1. orthorhombic beryllium silicon nitride, Si-site Sn (Sn_Si), 1/8 substitution: LDA (remark: doubtful: it includes the strain energy of another functional's geometry) substitution energy 4.48 eV
2. Ni3Pt6WMo2 in Cmmm: r2SCAN ρ_calc 16.93 g/cc, average distance from each atom to its closest neighbor 2.671 Å, lattice constant a 3.851 Å, cell length b 11.55 Å, c-axis lattice parameter 7.597 Å, mean Ni–neighbor distance (12 nearest neighbors) 2.679 Å
3. AlGa2In3Sb6 in P2: HISS computed largest gap near E_F 0.873 eV, computed energy separation between the highest filled and lowest empty states 0.873 eV
4. MnBaP2S8 in P-3, (10-10) facet, 10.0 Å thick film: r²SCAN+rVV10 surface formation energy 0.59 J m-2
5. Zr2HfB6 in P-31m, neutral B monovacancy (V_B), relative to the pure elements, supercell of 27 atoms: SG4 (remark: doubtful: it includes the strain energy of another functional's geometry) E_form 3.75 eV
6. La4Te2SeS in P2/m, neutral O interstitial (O_i), calculated in a cell of 32 atoms: PBEsol DOS within ~0.4 eV of E_F 0.520 states/eV per atom
7. Ga2PdPtZr2 in P-6m2: MACE-MPA-0 (machine-learned potential) formation energy per atom -0.85 eV atom⁻¹
8. CdNa4As2 in R-3m: PBEsol mean atomic volume 28.0 Å^3/atom
9. Ag5SF4 in I4/m, (100) facet, 7.8 Å thick film: HSE06 electron work function 6.00 eV
10. FeRh2Co in I-4m2: PBEsol magnetic moment 1.01 μB per atom
11. SiO2 in Ibam, V substituting for Si (site 2 of 2), 1 in 12: PBEsol substitution energy 2.38 eV
12. NiY2BaO5 in Immm, (100) facet, 7.5 Å thick film: HSE06 (remark: not the ground state; doubtful: two programs disagree under PBEsol) E_vac − E_VBM 4.73 eV